Calculated properties

VRh₄Ga₃ in P4/mmm by DFT-r2SCAN => E_form -0.67 eV per atom
Ba₃SrTi₄O₁₂ in I4mm by GW (G0W0@r2SCAN) => quasiparticle residue at the top of the valence band 0.73, QP weight at the CBM 0.75, calculated band gap in the presence of spin-orbit coupling 3.56 eV
Ba₂PdTiO₆ in Fm3̄m by r2SCAN with spin–orbit coupling => r²SCAN energy gap with spin-orbit interaction 0.83 eV
YAgMgTe₃ in P2₁/m by r2SCAN+rVV10 => E_form -1.02 eV per atom